Calculated properties

According to PET-OMAD-S+D3(BJ) (machine-learned potential), BaMgPH (P6₃mc, hexagonal) (-3% (0001) biaxial strain) (remark: without LO-TO splitting) has a highest zone-center phonon frequency of 1192 cm⁻¹.

At the GGA-PBEsol level, ordered In₀.₆Ga₀.₂Al₀.₂N (R3m, rhombohedral) (-1.5% (101̄0) biaxial strain) (remark: without LO-TO splitting) shows a highest zone-center phonon frequency of 779 cm⁻¹.

According to GGA-PBEsol, MgHgTe2 (P-4m2) (-1% biaxial strain in the (001) plane) (remark: without LO-TO splitting) has a highest zone-center phonon frequency of 254 cm⁻¹.

At the GGA-PBEsol level, Al₂SiSe (I4̄2d, tetragonal) (remark: without LO-TO splitting) shows a highest zone-center phonon frequency of 466 cm⁻¹.

At the PET-OMat-S (machine-learned potential) level, Fe5Co (Cmmm) (remark: without LO-TO splitting) shows a highest zone-center phonon frequency of 305 cm⁻¹.

According to r²SCAN, Ba₂Ir₂AgRhB₄ (C222, orthorhombic) (remark: without LO-TO splitting) has a highest zone-center phonon frequency of 656 cm⁻¹.

According to BEEF-vdW, AgCuSb (silver copper antimonide) (F4̄3m, cubic) (-4.5% (001) biaxial strain) (remark: without LO-TO splitting) has a highest zone-center phonon frequency of 176 cm⁻¹.

According to GGA-PBEsol, ordered Ba₀.₂₅Sr₀.₇₅AgIn (Pm, monoclinic) (remark: without LO-TO splitting) has a highest zone-center phonon frequency of 139 cm⁻¹.

According to GGA-PBEsol, InAlBAs₃ (P3m1, trigonal) (remark: without LO-TO splitting) has a highest zone-center phonon frequency of 605 cm⁻¹.

According to MACE-MPA-0 (machine-learned potential), Sn₃PtS₇Te (R3m, rhombohedral) (remark: without LO-TO splitting) has a highest zone-center phonon frequency of 328 cm⁻¹.

According to GGA-PBEsol, InAgSSe (R3̄m, rhombohedral) (remark: without LO-TO splitting) has a highest zone-center phonon frequency of 262 cm⁻¹.

At the GGA-PBEsol level, ZnCdSn₃O₈ (zinc cadmium tin oxide) (Cm, monoclinic) (+0.5% [010] uniaxial strain) (remark: without LO-TO splitting) shows a highest zone-center phonon frequency of 647 cm⁻¹.